{"formula": "L12 Ni3Sn", "case": "substitutional Co on the Ni site (CoNi), 1/24 substitution", "xc": "PET-OMat-S (machine-learned potential)", "ΔE_sub [eV]": 0.5}
{"formula": "YB4", "sg": "P4/mbm", "case": "Sc substituting for Y, 1 in 8", "xc": "DFT-PBEsol", "ΔE_sub [eV]": 0.8}
{"formula": "HfNiP", "sg": "P-6m2", "case": "Al substituting for Ni, 1 in 12", "xc": "MS1", "remark": "doubtful: it includes the strain energy of another functional's geometry", "ΔE_sub [eV]": 2.0}
{"formula": "orthorhombic cadmium diphosphide (CdP2)", "sg": "Pna21", "case": "substitutional Ti on the Cd site (TiCd), 1/8 substitution", "xc": "r2SCAN+rVV10", "ΔE_sub [eV]": 0.0}